DFT results

PBE run on In5Sn in C2/m, +1.5% biaxial strain in the (010) plane, other dimensions held finished: density of states within about 0.2 eV of the Fermi level = 0.508 states/eV per atom, energy relative to the unstrained cell = 2.938 meV/atom, mean in-plane stress, positive in tension = 0.995 GPa
PBEsol run on rhombohedral ScAlO3 (scandium aluminate) in No. 161 finished: lattice constant a = 5.070 Å, lattice constant c = 13.14 Å, density = 4.085 g/cm³, mean distance to the nearest neighbour = 1.913 Å, shortest distance from O to its first shell of neighbours = 1.877 Å, longest distance from O to its first shell of neighbours = 2.195 Å [experiment: ScAlO3 (perovskite, Pnma): density = 4.28 g/cm³]